DFT results

Task: estimate the rev-vdW-DF2 result for WV₃S₄Te₄ (P6̄m2, hexagonal).
Answer: atomic volume 20.7 Å³ per atom

Task: estimate the r2SCAN+SOC result for ordered NbGa₀.₅Al₁.₅ (R3̄m, rhombohedral).
Answer: atomic volume 15.6 Å³ per atom

Task: estimate the r2SCAN+SOC result for Zr₃MoC₄ (I4/mmm, tetragonal).
Answer: atomic volume 12.3 Å³ per atom

Task: estimate the PET-OMat-S (machine-learned potential) result for Si₃GeSn₂ (P3m1, trigonal).
Answer: atomic volume 25.7 Å³ per atom